PbSbNO2 (Ima2) was studied in mBJ, where its CBM effective mass equals 1.33 m_e.

Within PET-MAD-S 1.6 (machine-learned potential), ordered In0.5Al1.5NAs (P3m1) (remark: without LO-TO splitting) is found to have an ω_max(Γ) of 741 cm-1.

Within DFT-HSE06, HfZrTaCu (I4/mmm) is found to have a density of states within about 0.4 eV of the Fermi energy of 0.687 states/eV per atom, a modulus of rigidity (Hill average) of 46.31 GPa, a Young's modulus (Voigt–Reuss–Hill average) of 124.5 GPa, a max. Γ phonon freq. (computed cell) of 189.5 cm-1, a Voigt-Reuss-Hill Poisson ratio ν_VRH of 0.344 and a polycrystalline longitudinal sound velocity of 4.156 km s⁻¹.

Within PET-OMat-S (machine-learned potential), ScPtNiGa (P-6m2) is found to have a modulus of rigidity (Hill average) of 45.25 GPa, a Young's modulus (Voigt–Reuss–Hill average) of 121.3 GPa, a second-order elastic constant C11 of 195.1 GPa, a second-order elastic constant C12 of 105.3 GPa, a second-order elastic constant C13 of 86.00 GPa and a second-order elastic constant C33 of 196.2 GPa.

Within DFT-PBEsol, ScSbNi2O6 (R3) ((11-20)-plane biaxial strain: -1.5%, cell clamped out of plane) (remark: not the ground state) is found to have a lowest optical-branch frequency at the BZ center (negative for an imaginary mode) of 171.3 cm-1.

Within DFT-PBEsol, K2CaIBr3 (Cm) is found to have an average electronic part of the relative permittivity of 3.157 and a n_avg (long-wavelength limit, mean over directions) of 1.777.

Within r2SCANh, ordered SrTa0.5Nb0.5F7 (Pm) is found to have a calculated band gap Eg of 6.49 eV.

Within AM05, LiO8 (Cm) ([010]–[100] shear strain: +4.5%) (remark: doubtful: the cells may differ in a second way, such as a distortion that only some of them made, so their differences needn't come from the stated change) is found to have a density of states within about 0.2 eV of the Fermi energy of 0.300 states/eV per atom.